First-principles data

Q: What does HSE06 give for trigonal Ge5 Se5 Sn1 Te1 (space group P3m1, No. 156)?
A: The calculated minimum direct band gap is 0.724 eV.

Task: estimate the HSE06 result for tetragonal Bi1 Cs2 P1 Sr2 (space group P4mm, No. 99) (+1.5% biaxial strain in the (100) plane).
Answer: calculated minimum direct band gap 1.406 eV